First-principles data

Compound	System	Functional	Remark	Vertical emission energy for recombination of a conduction band electron with the defect in charge state 0 [eV]	Optical ionization energy (vertical) for electron detrapping from charge -1 [eV]	Vertical luminescence energy for valence-band hole capture, initial defect charge -1 [eV]	Vertical photoionization energy for hole emission from charge state 0 [eV]
ferroelectric orthorhombic HfO<sub>2</sub>	oxygen-site nitrogen, O site surrounded by 4 Hf atoms averaging 2.18 Å away, m<sub>tot</sub>(q = 0) = 1 μB, m<sub>tot</sub>(q = -1) = 0 μB, q = 0 not in its ground-state configuration	HISS	such values missed their lab check	3.34	6.05	0.92	3.63